Computed values

Calculations on Ti2Co3Ni3 (Pmmm, #47) with r²SCAN yield a modulus of elasticity in shear of 109 GPa and a modulus of elasticity of 277 GPa.
With r²SCAN, we obtain for Zr3CS4 (R-3m, #166) a modulus of elasticity in shear of 26 GPa and a modulus of elasticity of 63 GPa.
Calculations on HoAlO3 (Pnma) with r²SCAN yield a modulus of elasticity in shear of 128 GPa and a modulus of elasticity of 321 GPa.
Calculations on ZrNi8Zn5Ga2Al2 (Amm2) with r²SCAN yield a modulus of elasticity in shear of 50 GPa and a modulus of elasticity of 135 GPa.
Calculations on Mg12Zn3MoTe16 (I-42m, #121) with r2SCAN+rVV10 yield a modulus of elasticity in shear of 13 GPa and a modulus of elasticity of 36 GPa.
With r2SCAN+rVV10, we obtain for Zn2BeS3 (Cc, #9) a modulus of elasticity in shear of 44 GPa and a modulus of elasticity of 114 GPa.
Calculations on MgBeI4 (I222, #23) with r2SCAN+rVV10 yield a modulus of elasticity in shear of 5 GPa and a modulus of elasticity of 12 GPa.
Calculations on NaMgAlP2 (P2_1/c, #14) with r²SCAN yield a modulus of elasticity in shear of 31 GPa and a modulus of elasticity of 75 GPa.